Calculated properties

Compound; Space group; Case; Method; Remark; Result; expt.
PbSiBr6; C2; -; PBE+D3(BJ); -; heat of formation -0.91 eV per atom; -
beta-silicon nitride; -; [0001] axis strained uniaxially by -1%; PBEsol; -; "a 7.663 angstrom; unit cell dimension c 2.890 angstrom; ρ 3.171 g/cc; mean distance to the closest neighbouring atom 1.738 angstrom; shortest Si–neighbor distance in the first coordination shell 1.738 angstrom; first-shell Si bond distance (max.) 1.746 angstrom"; unstrained Si3N4 (β, P63/m): a = 7.608, c = 2.911 Å, density 3.1 g/cm³ (ceramic, hot-pressed)
KLaRu2O6; #123; sheared by +1.2% between the [110] and [001] axes; PBEsol; doubtful; net magnetic moment μ 0.06 μB/atom; -
BaSrZr2O6; Pmm2; -; r2SCAN; -; electron band mass 0.59 mₑ; -
CoPt3Al6; #156; -; EAM (force field); -; "elastic constant C11 114.7 GPa; elastic constant C12 120.0 GPa; elastic constant C13 87.69 GPa; elastic constant C33 164.5 GPa; elastic constant C44 21.21 GPa"; -
ThPt3; #221; -; PBEsol; -; bulk elastic modulus 202 GPa; -
PbSiGe2; #156; -; PBEsol; -; cell volume per atom 26.4 Å³/atom; -
Al3BSb2As2; #25; -; PBE+D3; -; cell volume per atom 23.7 Å³/atom; -